DFT results

AgCuIn₂ (No. 6) / rev-vdW-DF2 / atomic volume: 20.1 Å³/atom
AlAuSe₂ (No. 122) / SevenNet-l3i5 (machine-learned potential) (remark: without LO-TO splitting) / ω_max(Γ): 290 1/cm
Pb₃SSnTe₃ (No. 25) / PBEsol / atomic volume: 31.4 Å³/atom
N₂Sc₂Ti (No. 71), using the Sc₂ZrN₂ cell parameters / HSE06 / theoretical band gap: 0.00 eV
L12 ZrPt3 (Pm-3m) / PBEsol / wavenumber of the lowest-lying optical phonon at the Brillouin zone centre (negative if imaginary): 118.1 1/cm
ordered AlP₀.₅Sb₀.₅ (No. 160), +1.5% uniaxial strain parallel to [0001] / PBEsol / wavenumber of the lowest-lying optical phonon at the Brillouin zone centre (negative if imaginary): 42.74 1/cm
AuSb (No. 194) / OFR2 / atomic volume: 23.2 Å³/atom
F₆LiMoNa₂ (No. 225) / PBEsol (remark: without LO-TO splitting) / ω_max(Γ): 582 1/cm